Calculated properties

Zn(SiH₃)(g) dissociating to Zn(g) and SiH₃(g) was studied in CCSD(T)//ωB97X-D3(BJ) (remark: not checked against measurements), where its BDE(0 K) equals 0.57 eV.